DFT results

At the HSE level, tetragonal InCdHgCuS$_{4}$ (space group I-4, tetragonal) shows a computed band gap of 1.1 eV.
According to r2SCANh, cubic TaInO$_{3}$ (space group Fd-3m, cubic) has a computed band gap of 0.0 eV.
At the HSE level, monoclinic Ta$_{2}$Zr$_{2}$Hf$_{2}$O$_{13}$ (space group C2/m, monoclinic) shows a computed band gap of 4.2 eV.
At the HSE level, monoclinic NbAlCaO$_{5}$ (space group Cc, monoclinic) shows a computed band gap of 4.8 eV.
At the r2SCANh level, cubic Ni$_{2}$LaSrO$_{6}$ (space group Fm-3m, cubic) shows a computed band gap of 0.0 eV.
At the r²SCAN level, rhombohedral Hf$_{2}$B$_{2}$N (space group R-3m, rhombohedral) shows a computed band gap of 0.0 eV.
At the HSE level, trigonal ZnMg$_{2}$O$_{3}$ (space group P-3m1, trigonal) shows a computed band gap of 5.0 eV.
According to HSE, Li2CuTaS4 (space group #111) has a computed band gap of 3.4 eV.